According to harmonic transition-state theory on optB88-vdW//rev-vdW-DF2, the surface step Al(CH3CH(CH2)CH3)* + H* → Al* + CH3CH(CH3)CH3* on the Al-terminated Ni2Al3(10-11) surface (remark: the same calculation in rev-vdW-DF2 missed its lab check on barriers) has a common logarithm of the rate constant of the forward reaction in s⁻¹ per site, at 200 °C and unit coverages of -7.5, a common logarithm of the rate constant of the forward reaction in s⁻¹ per site, at 300 °C and unit coverages of -3.9, a common logarithm of the rate constant of the forward reaction in s⁻¹ per site, at 400 °C and unit coverages of -1.4 and a log₁₀(k_−1/s⁻¹), reverse step, per site with θ = 1 for each reacting adsorbate, T = 300 °C of -2.1.
According to harmonic transition-state theory on r²SCAN+rVV10//rev-vdW-DF2, the reaction Mo(C6H6)* → Mo* + C6H6* on Mo(321) precovered with 16.2 O per nm² (1.11 nm² cell) (remark: the same calculation in rev-vdW-DF2 missed its lab check on clean surfaces' barriers; an adsorbed state may be short-lived; the surface itself rearranges; the layer rearranges into a higher form than its reference, and a lower one may exist; a lower path may have been missed; only an estimate, as no saddle converged) has a log10 of the forward rate constant in s⁻¹ at 200 °C of -9.1, a log10 of the forward rate constant in s⁻¹ at 300 °C of -5.2 and a log10 of the forward rate constant in s⁻¹ at 400 °C of -2.5.
At the harmonic transition-state theory on RPBE//rev-vdW-DF2 level, the reaction Rh(CH2CHCHCH2)(Cp)* → Rh(CH2CHCHCH2)* + (Cp)* on Rh(211) precovered with 11.2 H per nm² (1.78 nm² cell) (remark: may be too fast, as any rise to the separated fragments isn't counted) shows a log10 of the forward rate constant in s⁻¹ at 200 °C of 10.8, a log10 of the forward rate constant in s⁻¹ at 300 °C of 11.3, a log10 of the forward rate constant in s⁻¹ at 400 °C of 11.6 and a common logarithm of the reaction probability per surface collision from the gas phase at 300 °C, layer blocking not included of -6.8.
At the harmonic transition-state theory on optB88-vdW//rev-vdW-DF2 level, the reaction Ti(CH3)Cp2* → TiCp2* + CH3* on Si/Ti-terminated C54-TiSi2(131) (axes a < b < c) (remark: the same calculation in rev-vdW-DF2 missed its lab check on barriers; an adsorbate's ring lies on the surface, and has nearly left its metal) shows a log10 of the forward rate constant in s⁻¹ at 200 °C of 6.9, a log10 of the forward rate constant in s⁻¹ at 300 °C of 8.0, a log10 of the forward rate constant in s⁻¹ at 400 °C of 8.8 and a log₁₀(k_−1/s⁻¹), reverse step, per site with θ = 1 for each reacting adsorbate, T = 300 °C of 2.3.
At the harmonic transition-state theory on r²SCAN+rVV10//rev-vdW-DF2 level, the reaction Ni(Me-amd)2* → Ni(Me-amd)* + Me-amd* on Al/Ni-terminated NiAl(110) precovered with 7.3 CH3 per nm² (1.64 nm² cell, Me-amd: N,N'-dimethylacetamidinate) (remark: the same calculation in rev-vdW-DF2 missed its lab check on clean surfaces' barriers; the surface itself rearranges; a bond is so stretched that an adsorbate may be little more than its pieces; the layer rearranges into a higher form than its reference, and a lower one may exist; may be too fast, as any rise to the separated fragments isn't counted) shows a log10 of the forward rate constant in s⁻¹ at 200 °C of 13.0, a log10 of the forward rate constant in s⁻¹ at 300 °C of 13.1 and a log10 of the forward rate constant in s⁻¹ at 400 °C of 13.1.
According to harmonic transition-state theory on RPBE//rev-vdW-DF2, the elementary step CH3CH2OH* ⟶ CH3CH2O* + H* on a Ru(0001) surface precovered with 2,3-dimethylbutadiene at 1.3 nm⁻² (1.59 nm² cell, dmbd: 2,3-dimethylbutadiene) (remark: the reactant is unbound in this method, so this means little) has a log10 of the forward rate constant in s⁻¹ at 200 °C of 6.3, a log10 of the forward rate constant in s⁻¹ at 300 °C of 7.5 and a log10 of the forward rate constant in s⁻¹ at 400 °C of 8.3.
At the harmonic transition-state theory on optB88-vdW//rev-vdW-DF2 level, the loss of H from Ir(acac)(CO)2* to give Ir(CH3C(O)CC(CH3)O)(CO)2* and H* on Ir(111) precovered by Zn at 15.5 per nm² (1.61 nm² cell, acac: acetylacetonate) (remark: the same calculation in rev-vdW-DF2 missed its lab check on clean surfaces' barriers; may be too fast, as any rise to the separated fragments isn't counted) shows a log10 of the forward rate constant in s⁻¹ at 200 °C of -17.3, a log10 of the forward rate constant in s⁻¹ at 300 °C of -12.2, a log10 of the forward rate constant in s⁻¹ at 400 °C of -8.5 and a log₁₀ of the surface reaction probability per collision from the gas phase at 300 °C of -20.9.
At the harmonic transition-state theory on RPBE//rev-vdW-DF2 level, the reaction CoCp(CO)2* → Co(cyclo[CCHCHCHCH])(CO)2* + H* on Co/Si-terminated CoSi(100) precovered with 5.1 I per nm² (supercell area of 1.56 nm²) (remark: the barrier may be too high, as the path starts above the reactants' lowest state; may be too fast, as any rise to the separated fragments isn't counted; the reactant is unbound in this method, so this means little) shows a log10 of the forward rate constant in s⁻¹ at 200 °C of 5.0, a log10 of the forward rate constant in s⁻¹ at 300 °C of 6.4 and a log10 of the forward rate constant in s⁻¹ at 400 °C of 7.4.
According to harmonic transition-state theory on r²SCAN+rVV10//rev-vdW-DF2, Si2Cl6* dissociation to SiCl2SiCl3* + Cl* on the (100) face of Ni-terminated δ-Ni2Si, axes chosen so that b < a < c, carrying 13.4 Si per nm² (supercell area of 1.05 nm²) (remark: the same calculation in rev-vdW-DF2 missed its lab check on clean surfaces' barriers; the saddle is mainly another motion than the bond's breaking; may be too fast, as any rise to the separated fragments isn't counted) has a log10 of the forward rate constant in s⁻¹ at 200 °C of 6.7, a log10 of the forward rate constant in s⁻¹ at 300 °C of 7.6, a log10 of the forward rate constant in s⁻¹ at 400 °C of 8.3 and a log₁₀ of the surface reaction probability per collision from the gas phase at 300 °C of -4.5.
According to harmonic transition-state theory on optB88-vdW//rev-vdW-DF2, the reaction SiH3SiH2SiH2* → SiH3SiH2* + SiH2* on Ni/Si-terminated NiSi(010) (axes b < a < c) (remark: the same calculation in rev-vdW-DF2 missed its lab check on barriers; an adsorbate has partly split; the barrier may be far too high, as the path may not begin at the reactant's lowest pose) has a log10 of the forward rate constant in s⁻¹ at 200 °C of 5.1, a log10 of the forward rate constant in s⁻¹ at 300 °C of 6.5 and a log10 of the forward rate constant in s⁻¹ at 400 °C of 7.5.
At the harmonic transition-state theory on optB88-vdW//rev-vdW-DF2 level, the reaction Al(CH3)2ClF* → Al(CH3)ClF* + CH3* on Al/Ru-terminated RuAl(110) (remark: the same calculation in rev-vdW-DF2 missed its lab check on barriers; an adsorbate has partly split; the barrier may be too low, as DFT didn't follow the whole path) shows a log10 of the forward rate constant in s⁻¹ at 200 °C of 11.1, a log10 of the forward rate constant in s⁻¹ at 300 °C of 11.5 and a log10 of the forward rate constant in s⁻¹ at 400 °C of 11.7.
At the harmonic transition-state theory on r²SCAN+rVV10//rev-vdW-DF2 level, the reaction Al(C2H5)3I* → Al(C2H5)2I* + C2H5* on Al/Cu-terminated η2-CuAl(001) (axes b < c < a) (remark: the same calculation in rev-vdW-DF2 missed its lab check on barriers) shows a log10 of the forward rate constant in s⁻¹ at 200 °C of 8.1, a log10 of the forward rate constant in s⁻¹ at 300 °C of 9.1, a log10 of the forward rate constant in s⁻¹ at 400 °C of 9.7 and a log₁₀(k_−1/s⁻¹), reverse step, per site with θ = 1 for each reacting adsorbate, T = 300 °C of 2.1.
According to harmonic transition-state theory on RPBE//rev-vdW-DF2, the reaction acac* → CH3C(O)CHC(CH2)O* + H* on Al/Cu-terminated θ-CuAl2(101) (acac: acetylacetonate) has a log10 of the forward rate constant in s⁻¹ at 200 °C of 0.1, a log10 of the forward rate constant in s⁻¹ at 300 °C of 2.1, a log10 of the forward rate constant in s⁻¹ at 400 °C of 3.6 and a log₁₀(k_−1/s⁻¹), reverse step, per site with θ = 1 for each reacting adsorbate, T = 300 °C of 7.4.
According to harmonic transition-state theory on r²SCAN+rVV10//rev-vdW-DF2, the reaction Al(N(CH3)2)2Br* → Al(N(CH3)2)2* + Br* on Al-terminated D023-ZrAl3(110) (remark: the same calculation in rev-vdW-DF2 missed its lab check on barriers) has a log10 of the forward rate constant in s⁻¹ at 200 °C of 10.3, a log10 of the forward rate constant in s⁻¹ at 300 °C of 10.7, a log10 of the forward rate constant in s⁻¹ at 400 °C of 11.1, a log₁₀(k_−1/s⁻¹), reverse step, per site with θ = 1 for each reacting adsorbate, T = 300 °C of 10.2 and a log₁₀ of the surface reaction probability per collision from the gas phase at 300 °C of 0.0.